HISS gives amorphous gallium zinc oxide (Ga:Zn = 1:1) with self-trapped holes forming a peroxide defect of charge +2 (on atoms within a few Å of an O site at the top of the valence band, originally bonded to Zn at 1.90 Å, Zn at 1.91 Å, Zn at 1.93 Å) (remark: a learned potential made the glass; not checked against measurements, and a related check on crystals missed; one site in one model) an Ec − ε(0/2+) of 2.66 eV and an ε(0/2+) − Ev of 1.26 eV.

r2SCAN+rVV10//rev-vdW-DF2 gives the reaction star-C4* → CCC* + C* on Ni/Si-terminated NiSi(111) (star-C4: three bare carbon atoms around a fourth) (remark: the same calculation in rev-vdW-DF2 missed its lab check; the surface itself rearranges) an activation energy from the adsorbed reactant of 1.33 eV.

PBEsol ΔSCF on HSE06 geometries predicts that an In atom (bonded to 4 O at 2.03 to 2.12 Å; 3.5 Å from the defect's centre; 4.9 Å into the amorphous In3GaZn2O8 from the interface) at an O vacancy with added 2 H (charge +2; 2.0 Å into the amorphous In3GaZn2O8 from the interface) in a stack of amorphous Al2O3 on amorphous In3GaZn2O8 (remark: atoms' shifts narrowly missed their lab check; one small model of the interface; includes a wider rearrangement of the stack; the passivant doesn't stay bonded at the defect) has an In 3d binding energy shift relative to the average inside the defect-free amorphous In₃GaZn₂O₈ of 0.79 eV, a ΔE_init(In 3d) relative to the mean binding energy inside defect-free a-In₃GaZn₂O₈ of 1.03 eV and a core-hole relaxation contribution to the In 3d chemical shift vs. the defect-free a-In₃GaZn₂O₈ interior average of -0.24 eV.

LAK ΔSCF on r2SCAN geometries predicts that an O atom (of a hydroxyl; neighbours Ga at 1.89 Å (which has 4 O), Zn at 2.01 Å (5 O); H at 0.971 Å; 0.97 Å from the defect) at interstitial H (charge +1; as a hydroxyl; nearest metals Zn at 2.2 Å, Ga at 2.4 Å, In at 2.7 Å, Ga at 2.8 Å and In at 2.9 Å) in am-InGaZnO₄ (remark: a learned potential made the glass; without the cell's charged background, about 0.2 eV higher per unit of positive charge) has an EB(O 1s) − ⟨EB(O 1s, defect-free film)⟩ of 1.63 eV.

hybrid DFT (HSE06) gives interstitial Ir in α-quartz O₂Si (charge +1, spin 1, about C2 symmetry, nucleus: O with 2 Si at 1.66 to 1.67 Å and 1 Ir at 2.08 Å, 2.08 Å from the atom with the most spin, mean of 2 alike) an isotropic ¹⁷O hyperfine constant A_iso of -0.08 MHz, a ¹⁷O anisotropic hfi parameter (A∥ − a)/2 of -0.77 MHz, a ¹⁷O quadrupole coupling constant of 5.84 MHz, a η of 0.51, an atomic spin population (Voronoi partitioning) of 0.009 electrons and a p-orbital spin population in the atom's PAW sphere of -0.004 electrons.

RPBE//rev-vdW-DF2 predicts that SiBr₂/MoSi₂(101̄1) (hexagonal phase, Si termination) (remark: the same calculation in rev-vdW-DF2 missed its lab check; some starts fell apart, so it may be short-lived) has an adsorption energy E_ads (negative = bound) of -1.58 eV and a ΔE_form with HBr, SiH₄ and H₂ gases as the energy reference of -1.71 eV.

hybrid DFT (HSE06) predicts that a Si vacancy near the interface of pseudomorphic Si0.5Ge0.5 on Si(001) (3.5 Å into the Si0.5Ge0.5 from interface 1, at a site bonded to 2 Ge + 2 Si) (remark: one site in one model) has a total spin moment in charge state -2 of 0.00 μ_B and a d(Si–Si), shortest across the vacancy in the -2 charge state of 2.61 Å.

RPBE ΔSCF on r2SCAN+rVV10 geometries predicts that a surface Ti atom (bonded to 8 Si, and to O of the adsorbate; level with the adsorbate-free surface's top heavy atom) beside intact adsorbed H2O on bare C54-TiSi2(001) (coverage 0.64 per nm²) (remark: its lab check passed, but had no case like this; the thin slab distorts; the surface is metastable, as it has a lower form; its calibration, in a metal, may not carry over) has a Ti 2p3/2 core-level binding energy relative to EF (calibrated against one experimental peak) of 453.99 eV.

rev-vdW-DF2 predicts that the reaction Ru(CH3C(CH2)C(CH2)CH2)(CO)3* → Ru(CO)3* + CH3C(CH2)C(CH2)CH2* on Ru/Si-terminated CsCl-type RuSi(110) has a Ru–C distance in the transition state, breaking bond of 2.42 Å, a ν_imag of the transition state (magnitude, slab frozen) of 45 1/cm, a net Bader charge of the adsorbate at the transition state of -0.56 e and a ZPVE correction to the forward barrier height of -0.03 eV.

transition-state theory on HSE06-D3(BJ)//r2SCAN+rVV10 gives MoO2Cl2 adsorbed on a full inhibitor layer of benzotriazole (bound by benzotriazole + NH2* → C6H4N3* + NH3; 3.4 per nm²), less one molecule per cell, on a-Si₃N₄ with 4.3 NH₂/nm² and 4.3 NH/nm² (1.16 nm² cell) (remark: not checked against measurements; one patch of a glass that a learned potential made; the slab has a lower form; with estimated vibrations) an Ea(molecular desorption, 400 °C) in the Arrhenius rate law of 1.26 eV, a log10(k_des/s⁻¹) for molecular desorption at 250 °C of 5.2, a log10(k_des/s⁻¹) for molecular desorption at 400 °C of 7.9 and a log10(k_des/s⁻¹) for molecular desorption at 550 °C of 9.6.

HSE06 on r2SCAN+rVV10 geometries predicts that the 180° polarization domain wall on (213̄0) in wurtzite-structure CuI (an IDB* with a kink every 2½ cells, whose step moves those kinks, at -3% biaxial strain across the polar axis) (remark: not checked against measurements; small changes of the gap are unreliable) has a calculated band gap (of a single domain, on the supercell's k-mesh) of 2.6 eV, a calculated band gap (with the walls, on the supercell's k-mesh) of 2.5 eV, a ΔE_VBM relative to a single domain of -0.04 eV and a conduction-band edge shift relative to a single domain of -0.11 eV.

r2SCAN-D4/SMD//B3LYP-D4 with no outer waters gives the aqueous conversion of [VO2(C4H6O6)(H2O)3]⁺ (distorted octahedral, singlet, ligand bound by 1 carboxyl O, protonated at alcohol O ×2 and carboxyl O ×2) to [VO(C4H5O6)(OH)(H2O)2]⁺ (trigonal bipyramidal, singlet, ligand bound by 1 alcohol O, protonated at alcohol O and carboxyl O ×2) (balanced by liquid water; ligand, in any protonation state: L-tartrate) (remark: not checked against measurements) a ΔG° at 25 °C of -10.6 kJ mol⁻¹.

r2SCAN+rVV10 gives wurtzite AlN alloyed with La at 8.33% of the cation sites ((0001) film at +2% biaxial strain, one quasi-random Al44La4N48 cell) an effective coordination number of Al of 3.9, an average bond length of Al of 1.921 Å, an effective coordination number of La of 4.2, an average bond length of La of 2.341 Å, an effective coordination number of N of 3.7 and an average bond length of N of 1.926 Å.

ωB97X-D3(BJ) predicts that gaseous Cu(N2) (name: (dinitrogen)copper) has a Cu partial atomic charge (Hirshfeld) of 0.00 e, a Hirshfeld charge on the dinitrogen ligand of 0.00 e, an unpaired spin population on copper from Hirshfeld analysis of 0.97 and a Hirshfeld spin population on the dinitrogen ligand of 0.03.

DFT (PBEsol) predicts that Nb₅O₉Sr₂ in P4/mmm, No. 123 (r2SCAN structure) has an average Fermi velocity of 5.64 ×10⁵ m/s.

B3LYP-D4/C-PCM gives the transition state in the aqueous cleavage of the Sn-O bond of Sn(OH)3-OSn(OH)3 (a cluster model of SnO2) by OH⁻ (3 further explicit waters, etchant at 1 mol/L, hydrolysis; at this point: Sn-O breaks) a d(Sn–O) for the bond to the leaving group of 3.057 Å and an imag. freq. (abs. value) of 83 1/cm.

PBE0-D3(BJ)//ωB97X-D3(BJ) predicts that the gas-phase silylation SiCl4 + SiH2Cl2 → SiHCl2SiCl3 + HCl (remark: not checked against measurements) has an enthalpy of reaction at 298 K of 80.2 kJ mol⁻¹.

rev-vdW-DF2 predicts that the reaction Ti(CH3CH(CH3)O)4* → Ti(CH3CH(CH3)O)3* + CH3CH(CH3)O* on Al-terminated γ-TiAl(110) (remark: this method puts whole depositions too far uphill) has a surface reaction energy ΔE, each adsorbate in its own cell of 0.20 eV.

PBEsol on HSE06 geometries gives Al on Si's site next to Zn on Si's site in diamond cubic Si in Fd-3m (charge 0, spin 1/2, about Cs symmetry, nucleus: Si with 4 Si at 2.36 to 2.37 Å, 3.82 Å from the atom with the most spin, mean of 2 alike) (remark: the cell is far too small for this state; the isotropic part lacks core polarization) a ²⁹Si a_iso of -3.86 MHz and an anisotropic HF interaction constant b for ²⁹Si (defined by A∥ = a + 2b) of -2.14 MHz.

LC-ωPBE-D3(BJ)/SMD//B3LYP-D4 with no outer waters and a literature proton hydration energy predicts that the aqueous equilibrium [Zn(C2H4NO2)(H2O)4]⁺ ⇌ [Zn(C2H4NO2)(OH)(H2O)3] + H⁺ (ligand, in any protonation state: glycinate) (remark: the same calculation in ωB97M-V/SMD missed its lab check; the method's mean absolute error on like measurements is 4.1 log units) has a negative base-10 logarithm of the acid dissociation constant at 25 °C of 12.0.

ωB97X-D3(BJ) predicts that the reactant complex (RC) for MoOF₄ + Si(CH₃)(OSiH₃)₃ → MoO(CH₃)F₃ + SiF(OSiH₃)₃ in the gas phase (singlet; second reactant: a molecular model of a methyl; surface modeled: a low-k organosilicate) has a ΔS with respect to the free reactants at 298 K and 1 bar of -186.6 J/(mol K), a r_Mo–O (extra reactant–reactant bond) of 2.40 Å, a bond order (Mayer) of the additional Mo···O bonding interaction between the reactants of 0.22 and a sum of Hirshfeld charges on the atoms of the first reactant of -0.03 e.

HSE06 + Boltzmann transport with a constant relaxation time predicts that Pb₃SiZr₅ in P6₃/mcm, No. 193 (r2SCAN structure) (remark: the same calculation in r2SCAN missed its lab check on Hall coefficients for a constant mean free path; the mean Hall coefficient's sign depends on the scattering that is assumed) has a weak-field ordinary Hall coefficient at 295 K with the magnetic field along the a axis of -1.71 ×10⁻¹⁰ m³/C, a low-field ordinary Hall coefficient RH at 295 K for B ∥ c of -1.61 ×10⁻¹⁰ m³/C and a direction-averaged ordinary low-field Hall coefficient RH at 295 K (negative for electrons) of -1.68 ×10⁻¹⁰ m³/C.

PBEsol ΔSCF on r2SCAN geometries gives the complex formed by As at a substitutional site and interstitial F in Ge (at the measured lattice, charge 0, atom: As with 4 Ge at 2.48 to 2.67 Å, part of the defect) (remark: such values missed their lab check; one k-point can split like atoms by about 0.3 eV; less sure, as charge may have moved towards the hole) an As 3d binding energy minus that of arsenic substituting for germanium in charge state +1 of -0.50 eV.

ωB97M-V/SMD//B3LYP-D4 with 12 explicit outer waters and a learned potential's vibrations predicts that the aqueous conversion of [Zn(C2H4O7P2)(H2O)4]²⁻ (octahedral, singlet, ligand bound by 2 phosphoryl O, protonated at alcohol O) to [Zn(C2H4O7P2)(H2O)3]²⁻ (square pyramidal, singlet, ligand bound by 2 phosphoryl O, protonated at alcohol O) (balanced by liquid water; ligand, in any protonation state: 1-hydroxyethane-1,1-diphosphonate) (remark: not checked against measurements; unsure by about 10 kJ/mol) has a ΔG° at 25 °C of 18.0 kJ mol⁻¹.

ωB97M-V/SMD//B3LYP-D4 predicts that the first transition state in the aqueous cleavage of the Ge-N bond of Ge(OH)3-NH2 (a cluster model of the oxidised surface of a nitride of Ge) by H2O2 (keeping its O-O bond) (3 further explicit waters, etchant at 1 mol/L, associative path; at this point: Ge-O forms and 2 H transfers) has a Wiberg index of the scissile Ge–N bond to the leaving group of 0.50, an intrinsic atomic orbital (IAO) charge on the Ge center of 1.70 e, an intrinsic atomic orbital (IAO) charge of the departing nitrogen of -0.75 e and a Ge-O WBO (bond being formed) of 0.38.

ωB97M-V//ωB97X-D3(BJ) predicts that the reaction PI₃(g) + e⁻ → PI₂⁺(g) + I(g) + 2e⁻ (remark: not checked against measurements) has a 0 K thermochemical limit for the reaction of 9.93 eV.

hybrid DFT (HSE06) predicts that an N vacancy near the interface of Si3N4 on the polar faces of Al0.25Ga0.75N (4.0 Å into the amorphous Si3N4 from interface 2, the N face, (000-1), of Al0.25Ga0.75N against Si3N4, at a site bonded to 3 Si) (remark: one site in one model; this method missed its lab check) has an isotropic HFCC (29Si) of the atom with the largest spin population, charge state +2 of -866.1 MHz.

r2SCAN-D4//ωB97X-D3(BJ) gives the gas-phase dissociative electron attachment e⁻ + Ru(allyl)(CO)2 → Ru(CO)2 + allyl⁻ (remark: not checked against measurements) a 0 K thermochemical limit for the reaction of 2.69 eV.

hybrid DFT (HSE06) gives wurtzite Ga₀.₇₅Sc₀.₂₅N alloyed with Gd at 4.17% of the cation sites (stress-free, one quasi-random Ga34Sc12Gd2N48 cell) (remark: this method missed its lab check; 4f levels left out) a calculated band gap (counting any defect levels) of 3.6 eV.

r2SCAN+rVV10 gives an isolated Cu atom on Co(0001) precovered with 1/4 monolayer of N (remark: this method missed its lab check on metal adatoms; the added element's arrangement is assumed) an adsorption energy relative to the free atom (negative = bound) of -3.254 eV.

harmonic transition-state theory on r2SCAN+rVV10//rev-vdW-DF2 predicts that CCO* → CO* + C* on Mo(110) (remark: the same calculation in rev-vdW-DF2 missed its lab check on barriers) has a log10(kf/s⁻¹) at 200 °C of 4.4, a log10(kf/s⁻¹) at 300 °C of 6.1, a log10(kf/s⁻¹) at 400 °C of 7.2 and a log₁₀(k_−1/s⁻¹), reverse step, per site with θ = 1 for each reacting adsorbate, T = 300 °C of 1.9.

B2GP-PLYP-D3(BJ)//ωB97X-D3(BJ) gives the gas-phase electron-impact dissociative ionization OsBr₄ + e⁻ → Br⁺ + OsBr₃ + 2e⁻ (remark: not checked against measurements; a ground state's spin is unsure) a 0 K thermochemical limit for the reaction of 14.49 eV.